Formula & Symmetry & Functional & Result \\
\hline
Fe$_{5}$Pt$_{3}$ & Cmmm, orthorhombic & r2SCAN & maximum local moment m$_{max}$ 3.21 μB; μ$_{0M}$ 1.77 T; Fermi-level spin polarization magnitude 51 %; energy gain of the FM state over the most stable alternative spin configuration 90 meV per magnetic atom \\
cubic double perovskite Cs$_{2}$BiInBr$_{6}$ & - & r2SCAN & density 4.31 g cm⁻³; signed distance to the hull of all other phases (positive above) 52 meV atom⁻¹; cohesive energy 2.75 eV/atom \\
CaMgTe$_{2}$ & I-42d, tetragonal & r²SCAN+rVV10 & magnetic moment 0.00 Bohr magnetons per atom \\
Cd3C2Se2I4 & Pm & HSE06 & magnetic moment 0.00 Bohr magnetons per atom \\